First-principles data

[PBEsol] CO₃Tl₂ [#12], (001) slab, 6.4 Å film: surface energy per unit area = 0.11 J/m²
[PBEsol] AlO₆Ta₂ [#136], (100) slab, 7.0 Å film: surface energy per unit area = 1.17 J/m²
[r2SCAN] Hf₂MgS₄ [#12], (001) slab, 11.0 Å film: surface energy per unit area = 1.75 J/m²
[MACE-MPA-0 (machine-learned potential)] Au₂CuSc₃ [#123], (101) slab, 6.3 Å film: surface energy per unit area = 1.30 J/m²
[optB88-vdW] Mo₂Ta₅ [#12], (001) slab, 21.5 Å film (remark: doubtful: it includes the strain energy of another functional's geometry): surface energy per unit area = 3.09 J/m²
[MACE-MPA-0 (machine-learned potential)] InO₃Y [#62], (100) slab, 8.7 Å film: surface energy per unit area = 1.19 J/m²
[MACE-MPA-0 (machine-learned potential)] PbSnS2 [C2/m], (010) surface, 16.4 Å film (remark: doubtful: the cells may differ in a second way, such as a distortion that only some of them made, so their differences needn't come from the stated change): surface energy per unit area = 0.16 J/m²
[HSE06] S₂SeTe₂Zn₅ [#119], (100) slab, 6.1 Å film: surface energy per unit area = 0.35 J/m²
[r²SCAN+D3(BJ)] CuLaZr [#63], (001) slab, 12.3 Å film: surface energy per unit area = 1.48 J/m²
[PBEsol] BaSrPtSi [R3m], (11-20) surface, 4.3 Å film: surface energy per unit area = 0.66 J/m²
[r2SCAN] WMoGe2Si2 [P4/mmm], (110) surface, 4.6 Å film: surface energy per unit area = 2.03 J/m²
[r2SCAN] Cs₃F₆Ga [#148], (112̄0) slab, 6.7 Å film: surface energy per unit area = 0.24 J/m²
[PET-MAD-S 1.6 (machine-learned potential)] Al₂CaSe₄ [#97], (100) slab, 7.4 Å film: surface energy per unit area = 0.16 J/m²
[r²SCAN+SOC] Au3CuIn [P21/c], (001) surface, 12.5 Å film (remark: doubtful: it includes the strain energy of another functional's geometry): surface energy per unit area = 0.97 J/m²
[r²SCAN+D3(BJ)] N₆ScZr₅ [#12], (010) slab, 9.6 Å film: surface energy per unit area = 3.36 J/m²
[HSE06] K5AuCl4 [C2/m], (010) surface, 6.7 Å film: surface energy per unit area = 0.25 J/m²
[EAM (force field)] TiTaMo3 [Fmm2], (010) surface, 4.5 Å film: surface energy per unit area = 1.99 J/m²
[HSE06] CuMnPt₃ [#63], (110) slab, 7.6 Å film (remark: not the ground state; doubtful: it includes the strain energy of another functional's geometry): surface energy per unit area = 1.96 J/m²
[HSE06] Ag₂KSbSe₄ [#121], (100) slab, 7.0 Å film (remark: doubtful: the cells may differ in a second way, such as a distortion that only some of them made, so their differences needn't come from the stated change): surface energy per unit area = 0.12 J/m²
[BEEF-vdW] CuP₂Pd₇ [#139], (100) slab, 3.9 Å film (remark: doubtful: it includes the strain energy of another functional's geometry): surface energy per unit area = 1.11 J/m²
[HSE06] NaPSe₃ [#12], (010) slab, 11.5 Å film: surface energy per unit area = 0.17 J/m²
[vdW-DF-C09] As₂AuBa₂Cu [#187], (112̄0) slab, 11.0 Å film (remark: doubtful: it includes the strain energy of another functional's geometry): surface energy per unit area = 0.98 J/m²
[r2SCAN] Al₈Ru [#139], (100) slab, 12.6 Å film: surface energy per unit area = 1.05 J/m²
[PBEsol] B₄Mg [#62], (001) slab, 11.1 Å film: surface energy per unit area = 2.43 J/m²